DFT results

GGA-PBEsol gives the Σ5 (310)[001] symmetric tilt GB in CsCl-type NiAl with Cl on Ni sites (1.29 solute atoms per nm²) (remark: not checked against measurements) an E_seg at the most stable site vs. the same site type in bulk NiAl (negative if bound) of -1.73 eV.